Simulation summary

When Sr (Fm-3m) is measured, the shear modulus is 6.03 GPa. When Sr (fcc, Fm-3m) is measured, the Poisson's ratio is 0.28 (polycrystal). When Sr (α (A1), Fm-3m) is measured, the Young's modulus is 15.7 GPa (298 K).
Q: What does r²SCAN+rVV10 give for Sr [Im-3m]?
A: The D(E) averaged from about 0.2 eV below to about 0.2 eV above EF is 1.526 states/eV per atom, the mean Fermi velocity ⟨vF⟩ is 2.960 10⁵ m/s, the Voigt–Reuss–Hill shear modulus is 4.82 GPa, the Hill-averaged Young's modulus is 12.64 GPa and the Poisson's ratio (Hill) is 0.310.

Q: What does SCAN+rVV10 give for tetragonal TaW₂Re₄ [I4mm]?
A: The D(E) averaged from about 0.2 eV below to about 0.2 eV above EF is 0.696 states/eV per atom.

Q: What does DFT (r2SCAN) give for orthorhombic Ga₂SSe₂ [Immm]?
A: The D(E) averaged from about 0.2 eV below to about 0.2 eV above EF is 0.264 states/eV per atom.

Task: estimate the LDA (VWN) result for cubic CePt₄In [F-43m] (ε_biax = +2% in the (001) plane).
Answer: D(E) averaged from about 0.2 eV below to about 0.2 eV above EF 0.929 states/eV per atom

Task: estimate the DFT (PBEsol) result for tetragonal Ti₄N₅ [I4/m].
Answer: D(E) averaged from about 0.2 eV below to about 0.2 eV above EF 0.222 states/eV per atom

Q: What does hybrid DFT (HSE06) give for trigonal Au₇Ag₂ [P-31m]?
A: The D(E) averaged from about 0.2 eV below to about 0.2 eV above EF is 0.213 states/eV per atom.

Q: What does DFT (r2SCAN) give for Ir2Ni2Ge3Si [Pm]?
A: The D(E) averaged from about 0.2 eV below to about 0.2 eV above EF is 0.232 states/eV per atom.

Task: estimate the TPSS result for cubic CrSi (chromium monosilicide) [P2₁3] (+3% biaxial (110) strain at constant perpendicular cell length) (remark: doubtful: the average over energy may be far from the value at the Fermi level itself, and can even change the other way).
Answer: D(E) averaged from about 0.2 eV below to about 0.2 eV above EF 1.127 states/eV per atom